Calculated properties

[HSE06 on r2SCAN+rVV10 geometries] a free-standing (100) film of 6 cation layers cut from polar orthorhombic (Pca21) HfO2, polar axis c, with 3 H2O taken up on each face per 25 Å² cell (remark: not checked against measurements; some molecules are loosely bound and turn easily; sensitive to the arrangement of H): abs(E_vac(top face) − E_vac(bottom face)) = 0.04 eV, ionisation energy minus that of the adsorbate-free film (taken from the bulk valence band edge, mean of both sides) = -1.61 eV
[r2SCAN on r2SCAN+rVV10 geometries] a free-standing (-101) film of 8 cation layers cut from monoclinic (P21/c) ZrO2, with 1 H2O taken up on each face per 35 Å² cell (remark: not checked against measurements; sensitive to the arrangement of H): abs(E_vac(top face) − E_vac(bottom face)) = 0.00 eV
[r2SCAN+rVV10] a free-standing (001) film of 6 cation layers cut from monoclinic (P21/c) Hf0.5Zr0.5O2, Hf and Zr in alternate planes, with 2 HF taken up on each face per 27 Å² cell (remark: not checked against measurements; sensitive to the arrangement of H): abs(E_vac(top face) − E_vac(bottom face)) = 1.24 eV, ionisation energy minus that of the adsorbate-free film (taken from the bulk valence band edge, mean of both sides) = -0.31 eV